First-principles data

We ran harmonic transition-state theory on rev-vdW-DF2 on the decomposition of adsorbed BH2N(C(CH3)(NCH3))(CH3) to adsorbed BHN(C(CH3)(NCH3))(CH3) and adsorbed H over Rh(111) (remark: this method missed its lab check on barriers; a lower, chelated state may have been missed) and found that its log10 of the forward rate constant in s⁻¹ (200 °C) is 13.0, its log10 of the forward rate constant in s⁻¹ (300 °C) is 13.1 and its log10 of the forward rate constant in s⁻¹ (400 °C) is 13.1.
When dissociation of adsorbed Ir(CH2CHCH) into Ir* and CH2CHCH* on Ir(100) is calculated with harmonic transition-state theory on optB88-vdW//rev-vdW-DF2 (remark: the same calculation in rev-vdW-DF2 missed its lab check on barriers), the log10 of the forward rate constant in s⁻¹ (200 °C) is 7.6, the log10 of the forward rate constant in s⁻¹ (300 °C) is 8.5, the log10 of the forward rate constant in s⁻¹ (400 °C) is 9.2 and the log10 of the backward rate constant in s⁻¹ (300 °C, per site at unit coverages) is 7.6.
When AlH2* + NiCl2* → AlH2Cl* + NiCl* on Ni2Al3(10-11) (Al termination) is calculated with harmonic transition-state theory on rev-vdW-DF2 (remark: this method missed its lab check on barriers), the log10 of the forward rate constant in s⁻¹ (200 °C, per site at unit coverages) is 5.0, the log10 of the forward rate constant in s⁻¹ (300 °C, per site at unit coverages) is 6.4, the log10 of the forward rate constant in s⁻¹ (400 °C, per site at unit coverages) is 7.4 and the log10 of the backward rate constant in s⁻¹ (300 °C, per site at unit coverages) is 5.3.
When the reaction Co(acac)2* → Co(CH3C(O)CHC(CH2)O)(acac)* + H* on Si-terminated CoSi2(111) precovered with 2.7 N(CH3)2 per nm² (1.49 nm² cell, acac: acetylacetonate) is calculated with harmonic transition-state theory on r²SCAN+rVV10//rev-vdW-DF2 (remark: the same calculation in rev-vdW-DF2 missed its lab check on clean surfaces' barriers; may be too fast, as any rise to the separated fragments isn't counted; may be bound too weakly, as this method favours another spin), the log10 of the forward rate constant in s⁻¹ (200 °C) is 4.7, the log10 of the forward rate constant in s⁻¹ (300 °C) is 6.0, the log10 of the forward rate constant in s⁻¹ (400 °C) is 6.9 and the log10 of the reaction probability per collision from the gas (300 °C, if the layer doesn't block it) is -1.7.
We ran harmonic transition-state theory on rev-vdW-DF2 on the reaction CH2* → CH* + H* on Sc/Si-terminated ScSi(010) (axes c < a < b) (remark: this method missed its lab check on barriers) and found that its log10 of the forward rate constant in s⁻¹ (200 °C) is 4.3, its log10 of the forward rate constant in s⁻¹ (300 °C) is 5.8, its log10 of the forward rate constant in s⁻¹ (400 °C) is 6.9 and its log10 of the backward rate constant in s⁻¹ (300 °C, per site at unit coverages) is 3.6.
We ran harmonic transition-state theory on r²SCAN+rVV10//rev-vdW-DF2 on the reaction N2* → 2 N* on Mo/Si-terminated tetragonal MoSi2(110) (remark: the same calculation in rev-vdW-DF2 missed its lab check on barriers) and found that its log10 of the forward rate constant in s⁻¹ (200 °C) is -0.4, its log10 of the forward rate constant in s⁻¹ (300 °C) is 1.7, its log10 of the forward rate constant in s⁻¹ (400 °C) is 3.2, its log10 of the backward rate constant in s⁻¹ (300 °C, per site at unit coverages) is -16.4 and its log10 of the reaction probability per collision from the gas (300 °C) is -5.1.
When the AlFI* → AlF* + I* step on Al-terminated D0₂₃-ZrAl3(110) is calculated with harmonic transition-state theory on optB88-vdW//rev-vdW-DF2 (remark: the same calculation in rev-vdW-DF2 missed its lab check on barriers), the log10 of the forward rate constant in s⁻¹ (200 °C) is 11.0, the log10 of the forward rate constant in s⁻¹ (300 °C) is 11.4, the log10 of the forward rate constant in s⁻¹ (400 °C) is 11.6 and the log10 of the backward rate constant in s⁻¹ (300 °C, per site at unit coverages) is 11.7.
We ran harmonic transition-state theory on RPBE//rev-vdW-DF2 on CH3OH* dissociation to CH3O* + H* on C2H5/Ru(10-15) with 5.9 C2H5 species/nm² (1.35 nm² of surface per periodic cell) (remark: the layer has a lower arrangement that the search missed; the search may have missed a lower arrangement of the layer; the reactant is unbound in this method, so this means little) and found that its log10 of the forward rate constant in s⁻¹ (200 °C) is 5.9, its log10 of the forward rate constant in s⁻¹ (300 °C) is 7.1 and its log10 of the forward rate constant in s⁻¹ (400 °C) is 8.0.
We ran harmonic transition-state theory on optB88-vdW//rev-vdW-DF2 on the elementary step H2O2* → 2 OH* on an Mo(110) slab with 2.3 EtCp/nm² precoverage (1.75 nm² of surface per periodic cell) (remark: the same calculation in rev-vdW-DF2 missed its lab check on clean surfaces' barriers; an adsorbed state may be short-lived; no saddle, as the path falls straight to the products) and found that its log10 of the forward rate constant in s⁻¹ (200 °C) is 12.3, its log10 of the forward rate constant in s⁻¹ (300 °C) is 12.2 and its log10 of the forward rate constant in s⁻¹ (400 °C) is 12.2.
We ran harmonic transition-state theory on RPBE//rev-vdW-DF2 on the reaction Ru(dmbd)(CO)3* → Ru(CO)3* + dmbd* on Al-terminated RuAl(100) precovered with 14.9 Al per nm² (1.61 nm² cell, dmbd: 2,3-dimethylbutadiene) (remark: the surface itself rearranges; an adsorbed state may be short-lived; the barrier may be far too high, as the path may not begin at the reactant's lowest pose; the layer is metastable; only an estimate, as no saddle converged; may be too fast, as any rise to the separated fragments isn't counted; further bonds break past the saddle; the reactant is unbound in this method, so this means little) and found that its log10 of the forward rate constant in s⁻¹ (200 °C) is 10.5, its log10 of the forward rate constant in s⁻¹ (300 °C) is 11.2 and its log10 of the forward rate constant in s⁻¹ (400 °C) is 11.7.
When H transfer from adsorbed SiH3Cl to the surface, leaving adsorbed SiH2Cl, on Si-terminated C54-TiSi2(111) already bearing 3.7 N(CH3)2 per square nanometer (1.36 nm² of surface per periodic cell) is calculated with harmonic transition-state theory on r²SCAN+rVV10//rev-vdW-DF2 (remark: the same calculation in rev-vdW-DF2 missed its lab check on clean surfaces' barriers; an adsorbed state may be short-lived; it may split as it lands; no saddle, as the path falls straight to the products), the log10 of the forward rate constant in s⁻¹ (200 °C) is 10.2, the log10 of the forward rate constant in s⁻¹ (300 °C) is 10.2 and the log10 of the forward rate constant in s⁻¹ (400 °C) is 10.3.
When CHCCHCHCHC_ad → CHCHCHC_ad + CHC_ad on NiSi(010) (Ni/Si-term., b < a < c) is calculated with harmonic transition-state theory on r²SCAN+rVV10//rev-vdW-DF2 (remark: the same calculation in rev-vdW-DF2 missed its lab check on barriers; the surface itself rearranges; a much lower path may exist), the log10 of the forward rate constant in s⁻¹ (200 °C) is -9.3, the log10 of the forward rate constant in s⁻¹ (300 °C) is -5.3, the log10 of the forward rate constant in s⁻¹ (400 °C) is -2.5 and the log10 of the backward rate constant in s⁻¹ (300 °C, per site at unit coverages) is -1.2.